Computed values

vacuum-separated ZrO2 (111) slab containing 5 cation planes and constructed from the non-centrosymmetric orthorhombic structure (space group Pca2_1), polar axis c, with 2 H2O taken up on each face per 46 Å² cell; r2SCAN+rVV10 (remark: not checked against measurements); bulk energy of the parent phase with respect to monoclinic P21/c bulk 34.8 meV per cation